{"formula": "ZrNiSi (zirconium nickel silicide)", "sg": "Imma", "xc": "DFT-HSE06", "near-Fermi-level density of states (DOS, window half-width ≈ 0.2 eV) [states/eV per atom]": 0.511, "Voigt–Reuss–Hill shear modulus [GPa]": 107.5, "Young's modulus (Voigt–Reuss–Hill average) [GPa]": 268.5, "Poisson's ratio (Voigt–Reuss–Hill average)": 0.249, "speed of sound (longitudinal, polycrystalline) [km/s]": 6.820, "transverse sound velocity vt of the polycrystalline aggregate [km/s]": 3.941}
{"formula": "intermetallic MgYPdCu", "sg": "F4̄3m", "xc": "SevenNet-l3i5 (machine-learned potential)", "speed of sound (longitudinal, polycrystalline) [km/s]": 3.977, "transverse sound velocity vt of the polycrystalline aggregate [km/s]": 1.605, "elastic-constant Debye temperature TD [K]": 203.3}
{"formula": "intermetallic Zr₅In", "sg": "Cmmm", "xc": "PET-OMat-S (machine-learned potential)", "remark": "without LO-TO splitting", "ω_max(Γ) [cm^-1]": 178}
{"formula": "intermetallic In₂GaBi₃", "sg": "Cm", "xc": "DFT-r2SCAN", "formation energy from the elements [eV atom⁻¹]": 0.06}